Computed values

- a-SiO2 with F at an areal density of 4.1 × 10¹⁴ cm⁻², etch step (*O)2SiF2 + H(g) → (*O)SiHF2 + *O• (H• breaking the Si-O back bond, from the Si side), Si–F = 1.56/1.58 Å and Si–O = 1.60/1.61 Å for one Si of the site before scission of its 1.60 Å bond, 1.45 nm² supercell: transition-state theory on HSE06-D3(BJ)//r2SCAN+rVV10 with a ωB97M-V cluster correction (remark: r2SCAN+rVV10 missed its lab check on barriers; a lower path may exist; one patch of a glass that a learned potential made; one site of one small amorphous model; semilocal DFT tends to lower or remove radicals' barriers; the surface is metastable, as it has a lower form) log10 of the rate of crossing the barrier in s⁻¹ (from the gas at 1 Torr, per free site, 25 °C) -41.3, log10 of the rate of crossing the barrier in s⁻¹ (from the gas at 1 Torr, per free site, 250 °C) -21.2, log10 of the rate of crossing the barrier in s⁻¹ (from the gas at 1 Torr, per free site, 600 °C) -10.6
- MoBr on the Si-precovered (7.3 atoms nm⁻²), Si-terminated tetragonal MoSi2(112) surface, A = 1.24 nm²: rev-vdW-DF2 (remark: the search may have missed a lower arrangement of the layer) net Bader charge on the adsorbate -0.14 e, work function change on adsorption 0.27 eV, highest harmonic wavenumber of the adsorbate 269 cm-1
- hydroxylated monoclinic HfO2(-111), with 2.3 terminal OH and 2.3 bridging OH per nm², Cl atom (in Cl3Ti; bonded to Ti) of the adsorbed product of the step O-H* + TiCl4 → O-TiCl3* + HCl, coverage 0.76 per nm²: r2SCAN+rVV10 (remark: the product may have lower forms) bond length Cl-Ti 2.24 Å, height above the adsorbate-free surface's top heavy atom 3.0 Å
- Mo(110)-(2×1) with 0.5 ML of O in threefold hollow sites, adsorbed atomic N, coverage 0.89 × 10¹⁴ cm⁻²: r2SCAN on r2SCAN+rVV10 geometries work function with the adsorbate 5.18 eV
- loss of one H atom from adsorbed CH3 to the Co/Si-terminated CoSi(100) surface, leaving CH2* and H*: harmonic transition-state theory on optB88-vdW//rev-vdW-DF2 (remark: the same calculation in rev-vdW-DF2 missed its lab check on barriers) log10 of the forward rate constant in s⁻¹ (200 °C) 8.2, log10 of the forward rate constant in s⁻¹ (300 °C) 9.1, log10 of the forward rate constant in s⁻¹ (400 °C) 9.7, log10 of the backward rate constant in s⁻¹ (300 °C, per site at unit coverages) 12.4
- single W adatom on one pseudomorphic layer of Zn grown on Cu(111): r2SCAN+rVV10 (remark: not checked against measurements; the adatom is metastable, as it's lower once it enters or rearranges the surface; functionals disagree on its spin; the added element's arrangement is assumed) hopping diffusion barrier in the easiest direction 0.447 eV
- 3C-SiC (space group F-43m), Sn on C's site, neutral, 1e20 defects/cm³: HSE06 (partly with r2SCAN force constants) + T-matrix and Boltzmann transport (remark: the same calculation in r2SCAN missed its lab check; may not be converged in the phonon mesh) reduction of the lattice thermal conductivity at 300 K 66 %, added thermal resistivity at 300 K 3.6 m K/kW
- isolated Cl⁰–Pt⁰ atom pair, lowest-lying state found, rV(r)/(Z_1Z_2) in atomic units: scalar-relativistic r2SCAN (remark: not checked against measurements; lacks spin-orbit coupling, which matters here) screening function (1.6 Å apart) 0.000291, screening function (1.8 Å apart) -0.000167, screening function (2 Å apart) -0.000356
- hafnium orthosilicate (space group I4_1/amd, no. 141), H(i)–Va(O) pair, charge -2, spin 1/2, about C1 symmetry, nucleus: H with 2 Hf at 1.86 to 2.02 Å, 1 Si at 2.01 Å and 1 O at 2.11 Å, part of the defect, 1.86 Å from the atom with the most spin: PBEsol on HSE06 geometries isotropic ¹H hyperfine coupling a -8.03 MHz, axial ¹H hyperfine coupling b (A∥ = a + 2b) -5.40 MHz, net spin on the atom (in its Voronoi cell) 0.114 electrons
- a-InGaZnO4 at a low density of 4.75 g/cm³, O atom (bonded to 2 In and 2 Zn; 2.98 Å from the defect) at an O vacancy holding two H (charge 0; as two H on metals; the missing O was bonded to 2 In, 1 Ga and 1 Zn; nearest metals Zn at 2.0 Å, Ga at 2.4 Å, In at 2.5 Å, In at 2.5 Å and Ga at 3.3 Å): HSE06 on r2SCAN geometries (remark: such values missed their lab check; a learned potential made the glass) quadrupole coupling C_Q of ¹⁷O 3.16 MHz
- gaseous PtBr(CO), name: bromo(carbonyl)platinum: binary-encounter-Bethe (BEB) theory on Hartree-Fock orbitals with an ωB97M-V threshold (remark: not checked against measurements; Hartree-Fock's electronic state may differ from DFT's) total electron-impact ionization cross section at 10 eV 0.119 Å², total electron-impact ionization cross section at 12 eV 0.859 Å², total electron-impact ionization cross section at 15 eV 2.50 Å², total electron-impact ionization cross section at 20 eV 5.11 Å², total electron-impact ionization cross section at 30 eV 8.73 Å², total electron-impact ionization cross section at 50 eV 11.6 Å²
- first transition state in the aqueous cleavage of the Si-C bond of Si(OH)3-CH2SiH3 (a cluster model of SiC or SiCO) by H3PO4, 3 further explicit waters, etchant at 1 mol/L, dissociative path; at this point: H transfer: B3LYP-D4/C-PCM Si-C distance (bond to the leaving group) 1.940 Å, magnitude of the imaginary frequency 1024 cm-1
- La-doped HfO2/SiO2 gate stack on Si(001), Si atom (bonded to 5 O at 1.61 to 1.82 Å; 0.3 Å into the amorphous HfO2 from the SiO2/HfO2 interface nearest the channel's lower face) in a stack: r2SCAN ΔSCF on HSE06 geometries (remark: atoms' shifts narrowly missed their lab check; one small model of the interface; the frozen core made Si's shifts 12% too large in test molecules; includes this model's interface dipole) core-level Si 2p binding-energy shift (relative to the mean line inside the Si) 4.09 eV
- silicon (space group Fd-3m, no. 227), W_i at the Lomer dislocation, Burgers vector 1/2⟨110⟩, line along ⟨110⟩, glide plane (001), core structure: 5/7 ring, one defect per 15.4 Å of line: r2SCAN meta-GGA (remark: this method missed its lab check; the crystal between the cell's cores is strongly sheared) binding energy to the dislocation (positive if they attract, charge 0) 1.06 eV
- N dopant at the O site of amorphous In-Ga-O with cation ratio In:Ga = 2:1, oxygen site, original nearest neighbors: Ga 1.85 Å, In 2.07 Å, In 2.11 Å: r2SCAN meta-GGA (remark: a learned potential made the glass; not checked against measurements, and a related check on crystals missed; one site in one model; may include the glass's own relaxation) transition level above valence band (+1/-1) 0.84 eV
- rutile TiO2, (100) film strained 25% of the way to the lattice of MoO2, space group Pnnm, the ideal rutile cell's axes: r2SCAN+rVV10 (remark: not checked against measurements; undoped rutile TiO2 comes out much too soft) ionic polarization from formal charges 0.0 μC/cm²